r²SCAN+rVV10 predicts that MgInF3 [Pm-3m] has a calculated band gap of 3.07 eV. DFT-HSE06 predicts that marcasite LiO2 [Pnnm] has a calculated band gap of 2.32 eV. r²SCAN+rVV10 gives B2 strontium telluride a mass per unit volume of 5.37 g/cm3, an energy above the lowest-energy combination of other phases of 250 meV/atom and an atomisation energy per atom of 4.01 eV per atom. In experiments on SrTe (Fm-3m), the cohesive energy is 660 kJ/mol (heats of formation). In experiments on SrTe (rock-salt, Fm-3m), the density is 4.83 g/cm³. r²SCAN+rVV10 gives tetragonal NaNi$_{2}$P$_{2}$ [I4/mmm] a V/N of 13.4 Å³ per atom. DFT-r2SCAN predicts that rhombohedral PbSnTe$_{2}$ [R3m] has a mass per unit volume of 7.12 g/cm3, an energy above the lowest-energy combination of other phases of 5 meV/atom and an atomisation energy per atom of 3.03 eV per atom. DFT-r2SCAN predicts that MnPtBe [P-62m] has a total magnetic moment per atom of 0.44 μB per atom. DFT-r2SCAN predicts that quadruple perovskite YCu$_{3}$Co$_{4}$O$_{12}$ has a mass per unit volume of 6.62 g/cm3, an energy above the lowest-energy combination of other phases of -8 meV/atom and an atomisation energy per atom of 4.86 eV per atom. r²SCAN+rVV10 predicts that CsSrFe4As4 [P4/mmm] has an E$_{form}$ of -0.50 eV per atom.